DFT results

| Crystal | Space group | Functional | Enthalpy of formation [eV/atom] | experiment |
|---|---|---|---|---|
| SrCO3 | Pnma | PBE | -2.26 | formation enthalpy -1218 kJ/mol, or -2.525 eV/atom (strontianite, 298 K) |